Calculated properties

At the r2SCAN, quasi-harmonic to first order level, 2H-CuAlO2 [P63/mmc] shows a mean linear thermal expansion at 300 K by r2SCAN of 6.3 10⁻⁶/K, a mean linear thermal expansion from 300 to 1000 K by r2SCAN of 8.2 10⁻⁶/K, a mean Grüneisen parameter at 300 K by r2SCAN of 1.14, a thermal pressure coefficient at 300 K by r2SCAN of 3.34 MPa/K, a thermal expansion along a at 300 K by r2SCAN of 8.4 10⁻⁶/K and a thermal expansion along b at 300 K by r2SCAN of 8.4 10⁻⁶/K. Experimentally, CuAlO2 (delafossite, R-3m) has a linear thermal expansion coefficient of 11 10⁻⁶/K (along a) and a linear thermal expansion coefficient of 4.1 10⁻⁶/K (along c, 298 to 1273 K). At the r2SCAN level, ZnC2 [P42/mnm] shows a net magnetic moment of 0.0 μB per atom. At the r2SCAN+DMFT at 600 K with a fixed double counting, paramagnetic, with an assumed rate for phonons level, Co$_8$Pt [#139] (double counting: fixed, bands: r2scan, kelvin: 600) (remark: with mostly assumed scattering) shows a resistivity at 600 K by DMFT of 22 μΩ cm. At the r2SCAN level, Ba$_5$O$_6$Y [#12] shows a resistivity at 300 K of a square wire 8 nm wide in r2SCAN, with any correction for spin-orbit coupling of 91.1 μΩ cm, a Drude lifetime of the electrons at 300 K in r2SCAN, with any correction for spin-orbit coupling of 13.0 fs, a phonon-limited resistivity at 77 K by Ziman's formula in r2SCAN, with any correction for spin-orbit coupling of 7.97 μΩ cm, a plasma energy in r2SCAN, with any correction for spin-orbit coupling of 2.55 eV, a rise of the phonon-limited resistivity with temperature at 300 K of 0.382 % per K and a ratio of the highest to the lowest resistivity by direction in r2SCAN, with any correction for spin-orbit coupling of 2.14. At the r2SCAN level, As$_3$GaInPtSr$_2$ [#156] shows a shear modulus of 33 GPa and a Young's modulus of 84 GPa. According to PBEsol, Al$_2$CoNb$_5$ [#140] has a volume of 16 Å³ per atom. At the r2SCAN level, Rb8AuIn11 [R-3c] shows a formation energy of -0.2 eV per atom. According to an optimally tuned hybrid (PBE-based, with a spin-orbit correction), F$_3$PbTl [#62] has a calculated excess of the least direct gap over the band gap, by the optimally tuned hybrid of 0.05 eV. According to r2SCAN, Mg$_3$YZr$_4$ [#99] has a volume of 24 Å³ per atom. At the r2SCAN+U+rVV10 level, Cl$_6$TiZr$_2$ [#176] shows a bulk modulus of 35 GPa. According to Boltzmann equation in r2SCAN, MnGe7O16 [Cmmm] (temperature: 300) has a mean width of the phonons, as a share of their frequency, at 300 K by the Boltzmann equation in r2SCAN of 0.84 %. At the HSE06 level, Pb12Bi2Se15 [I4/m] (carriers: electrons) shows an electron mass in HSE06, in the lightest direction of 0.11 mₑ, an electron mass in HSE06, in the heaviest direction of 0.38 mₑ, an assured density-of-states mass of the electrons in HSE06 of 0.55 mₑ, a complexity factor of the electrons in HSE06 of 7.1, an assured complexity factor of the electrons in HSE06 of 7.1 and a least vertical distance from the electrons' band to the next, near its edge, in HSE06 of 0.54 eV. According to r2SCAN, CoBO3 [R-3c] has a mean linear thermal expansion at 300 K in the full quasi-harmonic approximation by r2SCAN of 5.1 10⁻⁶/K, a share of the positive part of the expansion at 300 K that modes with a negative Grüneisen parameter cancel, by r2SCAN of 0.00 % and a ratio of the lattice thermal conductivity to the linear expansion at 300 K in r2SCAN of 13.58 MW/m. According to r2SCAN, Li3MgNiO2F3 [P4/nmm] has a volume of 9 Å³ per atom. According to r2SCAN, MnBe6C2N2 [R-3m] has a density of 3.33 g/cm³, an energy above competing phases of 140 meV/atom and a cohesive energy of 5.16 eV/atom. At the r2SCAN level, the (100) face of La$_3$N$_{11}$Si$_2$Ti$_4$ [#100] shows a surface energy of 1.9 J/m².